DFT results

We ran GFN1-xTB (tight binding) on Ge$_{3}$C (space group P$\bar{4}$m2, tetragonal) and found that its elastic stiffness coefficient c$_{44}$ is 50.22 GPa, its ν$_{H}$ is 0.290, its hardness (Vickers, empirical estimate) is 7.052 GPa, its longitudinal wave speed c$_{L}$ in a polycrystal is 5.499 km s⁻¹, its isotropic aggregate V$_{S}$ is 2.991 km s⁻¹ and its Debye temperature from elastic constants is 377.1 K.
We ran r2SCAN meta-GGA on CsPbCO$_{3}$F (space group P$\bar{6}$m2, hexagonal) (ε$_{biax}$ = +1.5% in the (0001) plane) and found that its lowest zone-centre optic mode frequency (negative when imaginary) is -70.73 1/cm.
We ran GGA-PBEsol on TaNb2Hg6In3 (space group Cmmm) and found that its V/N is 22 Å³/atom.
When Ti$_{2}$CoIn (space group F$\bar{4}$3m, cubic) is calculated with r2SCAN meta-GGA (remark: doubtful), the D(E) averaged from about 0.2 eV below to about 0.2 eV above E$_{F}$ is 0.716 states/eV per atom, the Fermi velocity averaged over the Fermi surface is 1.625 10⁵ m/s, the spin polarization around the Fermi energy is 93.43 % and the largest local spin magnetic moment μ$_{spin}$ is 1.493 μ_B.
We ran PET-OMAD-S (machine-learned potential) on Ca$_{2}$PtAu$_{5}$Al$_{4}$ (space group Cmmm, orthorhombic) (remark: doubtful: the cell and its end members may not have kept one structure) and found that its energy of mixing ΔE$_{mix}$ (reference states: CaPt$_{3}$Al$_{2}$ and CaAu$_{3}$Al$_{2}$, both in space group P6/mmm) is 7.118 meV atom⁻¹.
When 2H-ScCuO2 (space group P63/mmc) (+2% uniaxial strain along [0001]) is calculated with r2SCAN meta-GGA, the ΔE vs. the undeformed cell is 4.993 meV atom⁻¹ and the σ$_{uniaxial}$ (tensile > 0) is 6.341 GPa.
We ran r2SCAN meta-GGA on BaSrIn$_{2}$N$_{2}$ (space group Imma, orthorhombic) and found that its D(E) averaged from about 0.4 eV below to about 0.4 eV above E$_{F}$ is 0.194 states/eV per atom.
When Ti$_{3}$MoSi$_{2}$ (space group P$\bar{3}$m1, trigonal) is calculated with vdW-DF-cx, the V/N is 15 Å³/atom.